{"formula": "TiRhSr3O7", "sg": "I4mm", "xc": "DFT (r2SCAN)", "field gradient Vzz (Rh) [×10²¹ V/m²]": -5.89, "field gradient's asymmetry (Rh)": 0.00, "field gradient Vzz (Ti) [×10²¹ V/m²]": 0.11, "field gradient's asymmetry (Ti)": 0.00, "quadrupole coupling size (Ti) [MHz]": 0.677, "highest NQR line (Ti) [MHz]": 0.145}
{"formula": "Tl2Mg(SeO4)2·6H2O", "sg": "P21/c", "xc": "hybrid DFT (HSE06)", "calculated least direct gap [eV]": 5.49, "calculated band gap with spin-orbit coupling [eV]": 5.30, "calculated least direct gap with spin-orbit coupling [eV]": 5.32}
{"formula": "AgMnSe2", "sg": "P-3m1", "xc": "DFT (r2SCAN)", "site moments (Ag) [μB]": -0.04, "site moments (Mn) [μB]": 4.06, "site moments (Se) [μB]": -0.10}
{"formula": "Sn6As2Se3S", "sg": "C2/m", "xc": "r²SCAN+rVV10", "permittivity at 633 nm (ε1)": 15, "permittivity at 633 nm (ε2)": 49}